DFT results

- surface-hydroxylated m-HfO2(-111) (2.3 OH_t and 2.3 OH_br per nm²), Mo atom (in Cl3MoO; bonded to O and 3 Cl, and to 2 O of the surface) of the adsorbed product of the step O-H* + MoOCl4 → O-MoOCl3* + HCl, adsorbate coverage of 0.76 per nm²: HSE06 ΔSCF on r²SCAN+rVV10 geometries (remark: its lab check passed, but had no case like this; its calibration, in a metal, may not carry over; the product may have lower forms; less sure, as electrons probably drifted into a level that the hole pulls down; functionals disagree widely; less sure for a transition metal in a compound) core-level Mo 3d5/2 binding energy (from the vacuum level of the adsorbate-free surface, calibrated to one measured line) 238.29 eV
- hydrogen-terminated silicon (111) with one Si-H bond per top-layer atom, etch step (*Si)3Si(OH) + H2O(g) + H2O(g) → (*Si)2Si(OH)2 + *SiH + H2O(g) (H2O breaking the Si-Si back bond, with a second H2O as the proton's relay), periodic slab with a lateral area of 1.15 nm²: HSE06-D3(BJ)//r²SCAN+rVV10 (remark: its k-points omit Γ, so the gap may be too wide) calculated gap of the thin slab with its surface states (before the step) 1.84 eV, highest occupied level of the slab (before the step, relative to vacuum) -5.22 eV, lowest unoccupied level of the slab (before the step, relative to vacuum) -3.37 eV, calculated gap of the thin slab with its surface states (at the transition state) 1.75 eV, calculated gap of the thin slab with its surface states (after the step, with any gaseous product gone) 1.90 eV, highest occupied level of the slab (after the step, with any gaseous product gone, relative to vacuum) -5.28 eV
- amorphous multicomponent oxide with In, Ga and Zn cations in a mole ratio of 3:1:1, O atom (bonded to 3 In and 1 Ga; 3.46 Å from the defect) at an O vacancy holding two H (charge +2; as one H on metal and a hydroxyl; the missing O was bonded to 3 In; nearest metals In at 1.8 Å, In at 2.5 Å, In at 2.7 Å, Zn at 3.3 Å and In at 3.5 Å): r2SCAN (remark: not checked against measurements; a learned potential made the glass; without the cell's charged background, about 0.2 eV higher per unit of positive charge; with the core hole its sign may differ) initial-state O 1s binding-energy shift (relative to its element's mean in the defect-free film) -0.08 eV, initial-state O 1s binding-energy shift (relative to the same atom without the defect) 0.04 eV
- F2 adsorption complex on Si0.5Ge0.5(100)-(2x1) at an chlorine coverage of one atom per dimer atom, undissociated, 0.82 molecules/nm²: RPBE-D3//r²SCAN+rVV10 (remark: not checked against measurements; one random arrangement of the alloy; at best metastable, as a reacted form is lower in r2SCAN+rVV10) adsorption energy (negative if bound) -0.08 eV
- gas-phase dissociative ionization e⁻ + iPr-amd → CH3CHNC(CH3)NCH(CH3)2⁺ + CH3 + 2 e⁻, parent molecule: the neutral radical of the N,N'-diisopropylacetamidinato ligand: r²SCAN-D4//ωB97X-D3(BJ) (remark: not checked against measurements) thermochemical threshold energy at 0 K 8.71 eV
- α-quartz SiO2 (space group P3221), F on O's site next to a vacancy of Si, charge +1, atom: Si with 1 F at 1.58 Å and 3 O at 1.61 to 1.62 Å, 1.6 Å from the defect: r²SCAN ΔSCF (remark: such values missed their lab check; the frozen core may make Si's shifts 10 to 20% too large) final-state (screening) part of the Si 2p shift (relative to the perfect crystal) 0.16 eV
- an O vacancy near the interface of amorphous HfO2 on amorphous In3GaZn2O8, 1.6 Å into the amorphous In3GaZn2O8 from interface 2, at a site bonded to 1 Hf + 2 In + 1 Zn: r2SCAN (remark: one site in one model; shallow levels aren't counted; includes a wider rearrangement of the stack; a lower structure may be missing) stable charge across the gap of amorphous In3GaZn2O8 2 e
- bare TiO2 anatase (101), ligand transfer O* + Hacac → O-H* + acac*, which hands acac to a top Ti atom (originally bonded to 5 O), lateral cell area of 1.55 nm²: transition-state theory on rev-vdW-DF2//r²SCAN+rVV10 (remark: not checked against measurements; a lower path may exist) log10 of the rate constant of crossing the barrier in s⁻¹ (from the adsorbed state, 150 °C) 10.1, log10 of the rate constant of crossing the barrier in s⁻¹ (from the adsorbed state, 250 °C) 10.6, log10 of the rate constant of crossing the barrier in s⁻¹ (from the adsorbed state, 350 °C) 11.0